Computed values

* GaBi$_{2}$SbTe$_{6}$ in Cm: LDA (remark: doubtful: it includes the strain energy of another functional's geometry) energy relative to the Pm ordering with 30% unlike pairs 10.12 meV/atom